Simulation summary

| Compound | Case | Theory | Remark | Al 2p3/2 core-level binding energy (CLBE, from the surface's pre-adsorption vacuum level, aligned to one measured peak) [eV] |
|---|---|---|---|---|
| pristine AlN(10-10) | surface Al atom (bonded to 3 N, and to N of the adsorbate; 0.1 Å above the adsorbate-free surface's top heavy atom) beside intact adsorbed SiH3(NMe2), surface concentration Γ = 1.08 nm⁻² | HSE06 ΔSCF on r2SCAN+rVV10 geometries | its lab check passed, but had no case like this; its calibration, in a metal, may not carry over; at best metastable, as a reacted form is lower | 77.83 |
| bare α-Al2O3(0001) | surface Al atom (bonded to 3 O, and to N of the adsorbate; 0.4 Å above the adsorbate-free surface's top heavy atom; Al-O 1.73 to 1.75 Å, Al-adsorbate N 1.94 Å) beside intact adsorbed Ta(NMe2)5, coverage 0.73 per nm² | HSE06 ΔSCF on r2SCAN+rVV10 geometries | its lab check passed, but had no case like this; partly dissociated, with a bond stretched by over 18%; its calibration, in a metal, may not carry over; at best metastable, as a reacted form is lower | 77.56 |